Simulation summary

YNiGe (yttrium nickel germanide) (space group Pnma) / DFT-r2SCAN / Vzz(Ge): 6.63 ×10²¹ V/m² / EFG asymmetry parameter η at the Ge site: 0.29 / Ge NQCC (absolute value): 31.4 MHz / position of the highest-frequency peak in the germanium NQR spectrum: 5.20 MHz